First-principles data

Calculations on CsAg3Te2 [C2/m, monoclinic] with HSE yield a computed band gap E_g of 1.07 eV.
With r²SCAN, we obtain for BaGa12O19 [P63mc, hexagonal] a magnetic moment of 0.00 μ_B/atom.
With r²SCAN, we obtain for the (10-10) surface of TiNbFe4 [P-3m1] an O adsorption energy (r2SCAN) of -2.93 eV, a C adsorption energy (r2SCAN) of 1.26 eV and a r2SCAN adsorption energy of C relative to that of O of 4.191 eV.
Calculations on the (001) surface of Cs4K2Au [I4/mmm] with r²SCAN yield a γ_surf of 0.06 J/m^2.
Calculations on Cu2InBS4 [I-4] with derived from a search for surface states (r2SCAN) yield a surface-to-bulk band gap ratio (semilocal DFT) of 99 %.
Calculations on the (10-17) surface of YInSe3 [R3m] with r2SCAN+rVV10 yield a γ_surf of 0.62 J/m^2.
Calculations on CdAs2 [Pna21, orthorhombic] with G0W0 from r2SCAN (with r2SCAN's spin-orbit coupling added) yield a computed G0W0+SOC direct band gap of 1.67 eV and a computed difference between the direct and fundamental band gaps (G0W0+SOC) of 0.02 eV.
Calculations on the (010) face of GdNiAl2 [Cmcm, orthorhombic] with r²SCAN yield a γ_surf of 1.32 J/m^2.
With r²SCAN, we obtain for ordered Ge0.5Si0.5O2 [I-4, tetragonal] a mass density of 2.97 g/cc and an E_hull (compound itself excluded from the hull) of 52 meV/atom.
Calculations on Ba3Sc2O5F2 [I4/mmm, tetragonal] with r²SCAN yield a shear modulus of 46 GPa and a modulus of elasticity in tension of 120 GPa.
Calculations on the (01-11) face of SrCdSbH [P3m1, trigonal] with r2SCAN+rVV10 (remark: may be polar) yield a γ_surf of 0.80 J/m^2.
With r²SCAN, we obtain for NaBaIrH6 [F-43m, cubic] a volume of 13.1 Å^3/atom.